DFT results

DFT (r2SCAN) run on Sr₂RhO₄ [No. 142], at 300 K finished: lattice thermal conductivity (kL) = 3.3 W m-1 K-1, lattice thermal conductivity without isotope scattering = 3.3 W m-1 K-1, lattice thermal conductivity κL for 100 nm grains = 2.5 W m-1 K-1, phonon thermal diffusivity Dph = 1.3 mm²/s, constant-volume heat capacity = 2.52 MJ/(m³ K), heat-capacity-weighted relative anharmonic linewidth (% of phonon frequency) = 3.2